Computed values

Ta(CH3O)2* → Ta(CH3O)* + CH3O* on the N-terminated ε-TaN(10-11) surface
functional: harmonic transition-state theory on rev-vdW-DF2
remark: this method missed its lab check on barriers
log10 k_fwd (s⁻¹) at 200 °C: 4.0
log10 k_fwd (s⁻¹) at 300 °C: 5.6
log10 k_fwd (s⁻¹) at 400 °C: 6.7
log10 of the reverse rate constant in s⁻¹ at 300 °C, per site at unit coverages: 5.1

Σ35 (513)[11-2] symmetric tilt grain boundary in fcc Au
functional: DFT-r2SCAN
smallest distance between two Au atoms: 2.72 angstrom

clean (-111) face of HfO2 in the monoclinic phase, intact adsorbed MeOH, adsorbate coverage of 0.76 per nm²
functional: r2SCAN on r2SCAN+rVV10 geometries
vacuum level with the adsorbate relative to that of the adsorbate-free surface: -0.37 eV

heavily gallium-doped 3C-SiC (F-43m) with 0.926% carbon-site substitution (4.5×10²⁰ cm⁻³), periodic charge-neutral doping, pristine r2SCAN lattice constants, SOC not included
functional: TASK on r2SCAN geometries
remark: not checked against measurements
impurity scattering potential for holes (rms matrix element times cell volume) at q = 0.48 Å⁻¹ and 0.05 eV from the valence band edge: 95 eV Å³

InGaZnO4 (amorphous), O atom (bonded to 1 In and 2 Zn; 3.82 Å from the defect) at interstitial H (charge -1; as a hydroxyl; nearest metals Ga at 2.4 Å, Ga at 2.4 Å, Zn at 2.6 Å, Zn at 3.1 Å and Zn at 3.1 Å)
functional: DFT-r2SCAN
remark: not checked against measurements; a learned potential made the glass; metals trap two of the electrons, and in HSE06 such forms are almost never as stable as charge +1; includes a lasting rearrangement of the glass; without the cell's charged background, about 0.2 eV higher per unit of positive charge; with the core hole its sign may differ
initial-state oxygen 1s core-electron binding energy minus its mean value in the film without defects: -0.61 eV
O 1s binding energy shift in the initial-state approximation, relative to the same atom without the defect: 0.05 eV

pristine anatase TiO2(101), Mo atom (in ClMoO2; bonded to 2 O and Cl, and to O of the surface) of the adsorbed product of the step MoO2Cl2 → MoO2Cl* + Cl*, adsorbate coverage of 0.86 per nm²
functional: PBEsol ΔSCF on r2SCAN+rVV10 geometries
remark: its lab check passed, but had no case like this; its calibration, in a metal, may not carry over; the product may have lower forms; less sure, as electrons probably drifted into a level that the hole pulls down; functionals disagree widely; less sure for a transition metal in a compound
binding energy Eb of the molybdenum 3d5/2 level with respect to the vacuum level of the surface without adsorbates (calibrated to one measured line): 237.52 eV

amorphous In-Ga-Zn oxide (In:Ga:Zn = 3:1:1), O atom (bonded to 2 Ga and 1 Zn at 1.85 to 1.95 Å), defect-free, quenched sample 4
functional: DFT-r2SCAN
remark: such values missed their lab check; a learned potential made the glass
NQCC C_Q for ¹⁷O: 4.18 MHz
quadrupole asymmetry parameter η: 0.41

otherwise H-covered Si(001)-2×1 with rebonded SB steps, reaction BCl3(g) → BCl2* + Cl* (dissociative adsorption) at two neighbouring rebonded atoms at a step's foot (bare Si and bare Si), 4.73 nm² cell
functional: rev-vdW-DF2//r2SCAN+rVV10
remark: not checked against measurements
energy of the product relative to the separated reactants: -2.61 eV

amorphous indium gallium zinc oxide with an atomic ratio of In:Ga:Zn = 4:1:1, O atom (bonded to 4 In at 2.12 to 2.40 Å), melt-quench model no. 3, without defects
functional: DFT-r2SCAN
remark: such values missed their lab check; a learned potential made the glass
NQCC C_Q for ¹⁷O: 0.98 MHz
quadrupole asymmetry parameter η: 0.70

bare ruthenium(0001), reaction APTES → C9H22NO3Si* + H* (by C-H scission; APTES = (3-aminopropyl)triethoxysilane), 1.01 nm² supercell
functional: r2SCAN+rVV10
remark: this method missed its lab check on barriers; crowded by its periodic images
activation energy Ea referenced to the adsorbed state: 0.39 eV
transition-state level, with the zero of energy at the separated reactants: -2.24 eV

amorphous Al2O3 with 7.2 OH per nm², F atom (bonded to B; accepting an H bond from O; one of 3 alike) of intact adsorbed BF3, coverage 0.90 per nm²
functional: HSE06 ΔSCF on r2SCAN+rVV10 geometries
remark: its lab check passed, but had no case like this; one small patch, and a learned potential made the glass; the surface is metastable, as it has a lower form; a bond of the surface opens
binding energy Eb of the fluorine 1s level with respect to the vacuum level of the surface without adsorbates (calibrated to one measured line): 691.29 eV

Cu2O(100) with 5.6 bridging OH per 100 Å² (model for the native oxide on copper), reaction Ru(tmm)(CO)3 → Ru(tmm)(CO)2* + CO (Ru(tmm)(CO)3 = tricarbonyl(trimethylenemethane)ruthenium) at a full inhibitor layer of acetic acid (bound by AcOH + OH* → C2H3O2* + H2O; 5.6 per nm²), less one molecule per cell,, 1.43 nm² supercell, gas pressure 10 Pa
functional: transition-state theory on r2SCAN+rVV10
remark: not checked against measurements; with estimated vibrations
log10(net TOF / s⁻¹) at 150 °C, without competing reactions: -19.6
log10(net TOF / s⁻¹) at 250 °C, without competing reactions: -16.1
log10(net TOF / s⁻¹) at 350 °C, without competing reactions: -13.7

[1-100](11-24) STGB of hcp Os
functional: DFT-r2SCAN
largest interstitial void radius, measured to the nearest nucleus: 2.24 angstrom

H-passivated In0.5Ga0.5P(001) with a 2×2 reconstruction, reaction Mg(C5H5)2(g) + H* → MgC5H5* + C5H6(g) (exchange with a surface group; the molecule's C atom bonds to the surface group's H atom, and the rest of the molecule stays on the surface) at a surface P atom, one hydrogen bonded to each dimer, in-plane cell area 1.28 nm²
functional: rev-vdW-DF2//r2SCAN+rVV10
remark: not checked against measurements; one random arrangement of the alloy
adsorption energy of the reactant before it reacts (negative values mean binding): -0.78 eV
energy change on going from the separated reactants to the separated products: 0.07 eV
ΔE_rxn from the separated reactants to the adsorbed products, prior to desorption: -0.25 eV
ΔE_des of the gaseous product: 0.32 eV

gaseous AsHCl2⁺, doublet, cation of: dichloroarsine
functional: ωB97X-D3(BJ)
As–H interatomic distance: 1.514 angstrom
As–Cl distance (center to ligand): 2.063 angstrom
angle between two As–Cl bonds: 110 deg
smallest angle between As–Cl and As–H bonds at the same As atom: 107 deg
widest angle at arsenic between As–Cl and As–H bonds: 108 deg

clean Si(001)-2×1, calculated in a cell of four dimers, neutral Ge atom on Si's site, 1.18 nm² cell
functional: HSE06-D3(BJ)//r2SCAN+rVV10
remark: its k-points omit Γ, so the gap may be too wide
computed gap of the thin slab with its surface states (with Ge in the top atomic layer): 0.79 eV
highest occupied level of the slab (with Ge in the top atomic layer, relative to vacuum): -5.43 eV
lowest unoccupied level of the slab (with Ge in the top atomic layer, relative to vacuum): -4.64 eV
computed gap of the thin slab with its surface states (with Ge in the second atomic layer): 0.83 eV
highest occupied level of the slab (with Ge in the second atomic layer, relative to vacuum): -5.49 eV
lowest unoccupied level of the slab (with Ge in the second atomic layer, relative to vacuum): -4.66 eV